Task: estimate the MS2 result for Li2FeSiO4 (space group Amm2).
Answer: largest on-site spin moment 3.399 Bohr magnetons

Task: estimate the PBE+U result for Pb₄FeTaO₈ (lead iron tantalum oxide) (space group Cmmm).
Answer: largest on-site spin moment 4.144 Bohr magnetons